DFT results

An O atom (bonded to 2 In and 2 Ga; 3.43 Å from the defect) at interstitial H (charge -1; as a hydroxyl; nearest metals Ga at 2.5 Å, Ga at 2.6 Å, In at 2.7 Å, In at 3.2 Å and Ga at 3.2 Å) in indium gallium oxide (amorphous, 1 In per 2 Ga) was studied in r²SCAN (remark: such values missed their lab check; a learned potential made the glass; metals trap two of the electrons, and in HSE06 such forms are almost never as stable as charge +1), where its ¹⁷O C_Q equals -2.57 MHz and its asymmetry parameter of the nuclear quadrupole interaction equals 0.50.